First-principles data

Crystal & Symmetry & Case & Functional & Calculated band gap [eV] \\
\hline
FrAgSnCl6 & P312 & - & HSE06 & 3.46 \\
As$_{2}$GaPd$_{7}$(100) slab & #139 & 7.9 Å thick layer & WC & 0.00 \\
AlLaLu$_{2}$O$_{6}$(110) slab & #31 & 9.3 Å thick layer & HISS & 4.20 \\
ordered PdSe$_{0.5}$Te$_{1.5}$ & #4 & - & HSE06 & 0.00 \\
LaPdSn(10-10) slab & #189 & 13.1 Å thick layer & PBEsol & 0.00 \\
In$_{2}$SnTi$_{5}$(100) slab & #139 & 4.1 Å thick layer & HISS & 0.00 \\
GaIr$_{3}$Sc$_{2}$(10-10) slab & #164 & 3.8 Å thick layer & PBEsol & 0.00 \\
MnN$_{3}$SrZr & #11 & - & HSE06 & 0.00 \\